According to ωB97M(2) with measured sublimation enthalpies and rev-vdW-DF2's formation energy of the solid, the reaction 2 Ru(acac)3(g) + 12 SiH2Cl2(g) → Ru2Si3(s) + 9 SiCl2(g) + 9 C2H2(g) + 12 CO(g) + 21 H2(g) + 6 HCl(g) (acac: acetylacetonate) (remark: the same calculation in ωB97M-V missed its lab check) has a reaction enthalpy at 298 K of 45.73 eV. At the ωB97M(2) with measured sublimation enthalpies and rev-vdW-DF2's formation energy of the solid level, the reaction of gaseous TaF5 with 13/2 SiH3Cl(g) to give solid TaSi2, 5/4 SiF4(g), 13/4 SiH2Cl2(g) and 13/2 H2(g) (remark: the same calculation in ωB97M-V missed its lab check) shows a reaction enthalpy at 298 K of -3.46 eV. At the ωB97M-V with measured sublimation enthalpies and rev-vdW-DF2's formation energy of the solid level, the reaction CoCp(CO)2(g) + 2 SiH3N(CH3)2(g) → CoSi2(s) + 2 CH3NCH2(g) + 5/2 C2H2(g) + 2 CO(g) + 4 H2(g) (remark: this method missed its lab check) shows a reaction enthalpy at 298 K of 5.78 eV. At the CCSD(T) with measured sublimation enthalpies level, the reaction Rh(C2H4)2(acac)(g) → Rh(s) + 7/2 C2H4(g) + 2 CO(g) + 1/2 H2(g) (acac: acetylacetonate) shows a reaction enthalpy at 298 K of 2.15 eV. According to ωB97M-V with measured sublimation enthalpies, the reaction Mo(PhMe)2(g) + 3 (CH3)3CNH2(g) → Mo(s) + 3 CH3C(CH2)CH3(g) + 3 CH3CN(g) + 4 C2H4(g) (remark: this method missed its lab check) has a reaction enthalpy at 298 K of 5.00 eV. According to ωB97M(2) with measured sublimation enthalpies, the reaction Ir(EtCp)(cod)(g) + 9/2 CH3CH2OH(g) → Ir(s) + 9/2 CH3CHO(g) + 15/2 C2H4(g) (cod: 1,5-cyclooctadiene) (remark: the same calculation in ωB97M-V missed its lab check) has a reaction enthalpy at 298 K of 6.78 eV. At the ωB97M-V with measured sublimation enthalpies and rev-vdW-DF2's formation energy of the solid level, the reaction 3 MoCl4(g) + SiCl4(g) + 8 H2(g) → Mo3Si(s) + 16 HCl(g) (remark: this method missed its lab check) shows a reaction enthalpy at 298 K of 0.05 eV. According to CCSD(T) with measured sublimation enthalpies, the reaction Ru(dmpd)2(g) + 4 chd(g) → Ru(s) + 4 cyclo[CH2CH2CH2CH2CHCH](g) + 7/3 C6H6(g) (chd: 1,3-cyclohexadiene, dmpd: 2,4-dimethylpentadienyl) has a reaction enthalpy at 298 K of -4.06 eV. At the ωB97M-V with measured sublimation enthalpies and rev-vdW-DF2's formation energy of the solid level, the reaction NiCp(NO)(g) + 2 SiH4(g) → NiSi2(s) + 2 C2H2(g) + CO(g) + 3 H2(g) + NH3(g) (remark: this method missed its lab check) shows a reaction enthalpy at 298 K of -1.01 eV. At the ωB97M-V with measured sublimation enthalpies and rev-vdW-DF2's formation energy of the solid level, the reaction Co(acac)3(g) + SiCl4(g) + 7/2 H2(g) → CoSi(s) + 6 C2H4(g) + 3 CO2(g) + 4 HCl(g) (acac: acetylacetonate) (remark: this method missed its lab check) shows a reaction enthalpy at 298 K of 4.88 eV. At the ωB97M(2) with measured sublimation enthalpies and rev-vdW-DF2's formation energy of the solid level, the reaction Ni(iPr-dad)2(g) + 2 SiH2Cl2(g) → NiSi(s) + SiCl2(g) + 2 CH3CN(g) + 5 C2H2(g) + 2 HCN(g) + 8 H2(g) + 2 HCl(g) (iPr-dad: 1,4-diisopropyl-1,4-diazabutadiene) (remark: the same calculation in ωB97M-V missed its lab check) shows a reaction enthalpy at 298 K of 18.62 eV. According to ωB97M-V with measured sublimation enthalpies and rev-vdW-DF2's formation energy of the solid, the reaction Mo(N(CH3)2)4(g) + 4 SiH2I2(g) → MoSi2(s) + 2 SiI4(g) + 4 CH3NCH2(g) + 6 H2(g) (remark: this method missed its lab check) has a reaction enthalpy at 298 K of 0.29 eV. According to ωB97M(2) with measured sublimation enthalpies and rev-vdW-DF2's formation energy of the solid, the reaction Ru(acac)3(g) + Al(CH3)3(g) + 1/2 H2(g) → RuAl(s) + Hacac(g) + 1/2 CH3CHCHC(CH3)O(g) + 3/2 CH3CCC(CH3)O(g) + 3/2 HCHO(g) + 3/2 CH4(g) + 1/2 H2O(g) (Hacac: acetylacetone (enol), acac: acetylacetonate) (remark: the same calculation in ωB97M-V missed its lab check) has a reaction enthalpy at 298 K of 2.22 eV.